Computed values

Task: estimate the PET-OMAD-S (machine-learned potential) result for ZrSiC2 in #160 (remark: doubtful: the cell is unstable against strain in DFT).
Answer: G_VRH 54.59 GPa, aggregate Young's modulus Y (VRH) 147.1 GPa, C11 271.8 GPa, C12 86.58 GPa, C13 102.1 GPa and C33 322.1 GPa

Q: What does MACE-MPA-0 (machine-learned potential) give for potassium chromate in #63?
A: The G_VRH is 10.01 GPa, the aggregate Young's modulus Y (VRH) is 26.43 GPa, the Poisson's ratio (Hill) is 0.320, the longitudinal wave velocity of the polycrystalline aggregate is 3.948 km s⁻¹, the S-wave velocity of the polycrystalline material is 2.030 km s⁻¹ and the θ_D from elastic constants is 253.8 K.

Q: What does DFT (PBEsol) give for hafnium germanate in #12?
A: The G_VRH is 33.30 GPa, the aggregate Young's modulus Y (VRH) is 93.02 GPa, the Poisson's ratio (Hill) is 0.397, the longitudinal wave velocity of the polycrystalline aggregate is 5.336 km s⁻¹ and the S-wave velocity of the polycrystalline material is 2.210 km s⁻¹.

Q: What does PET-OMAD-S+D3(BJ) (machine-learned potential) give for InSbSe2Te in #160?
A: The G_VRH is 21.34 GPa, the aggregate Young's modulus Y (VRH) is 56.47 GPa, the C11 is 85.56 GPa, the C12 is 40.87 GPa, the C13 is 38.54 GPa and the C33 is 74.21 GPa.